rev-vdW-DF2 on r²SCAN+rVV10 geometries run on amorphous SiOCN (hydrogen content 11 at.%, cell composition Si₄₀O₄₀N₁₈C₁₀H₁₄), reaction Si-O + CH3OH → Si-OCH3 + H-O of one molecule with one Si-O bond, at one 1.68 Å bond picked for a low product, with the attacked Si bonded to 2 O, 1 N and 1 C, and the leaving O to 2 Si at an angle of 153° to the bond (remark: barely checked against measurements; the glass is a bond-switching model; probably about 0.2 eV too low, to judge by coupled cluster on molecules) finished: transition-state energy (relative to the free gas and the empty glass) = 0.79 eV, activation barrier (from the molecule's lowest state beside the bond) = 1.51 eV
rev-vdW-DF2//r²SCAN+rVV10 run on hydroxyl-terminated α-Al₂O₃(0001), 15.3 bridging OH per nm², reaction O-H* + Mn(EtCp)2 → O-Mn(EtCp)* + EtCpH (first ligand exchange), surface cell area 1.37 nm² (remark: r2SCAN+rVV10 missed its lab check on barriers; crowded by its periodic images; the gas's spin state is unsure) finished: transition-state energy (relative to the separated reactants) = -0.33 eV
PBE0-D3(BJ) on r²SCAN+rVV10 geometries run on amorphous SiBCN with 8% H (modelled as Si28B24N54C8H10), reaction Si-C + CH3OH → Si-OCH3 + H-C of one molecule with one Si-C bond, at one 1.93 Å bond picked for a low transition state, with the attacked Si bonded to 3 N and 1 C, and the leaving C to 2 B and 2 Si at angles of 95°, 112° and 129° to the bond (remark: barely checked against measurements; the glass is a bond-switching model; this glass's gap and easiest reactions may be those of defects; probably about 0.2 eV too low, to judge by coupled cluster on molecules) finished: transition-state energy (relative to the free gas and the empty glass) = 0.76 eV, activation barrier (from the molecule's lowest state beside the bond) = 1.12 eV
HSE06-D3(BJ)//r²SCAN+rVV10 with a CCSD(T) cluster correction run on (0001) face of beta-Si₃N₄ carrying 6.0 NH₂ and 6.0 NH groups per square nanometer, etch step (*N)2(*NH)SiH + HCl(g) → (*N)2(*NH)SiCl + H2(g) (HCl replacing H), 1.50 nm² supercell (remark: r2SCAN+rVV10 missed its lab check on barriers; a higher saddle may lie on the way) finished: transition-state energy (relative to the separated reactants) = 1.09 eV, reverse barrier (from the adsorbed products) = 2.15 eV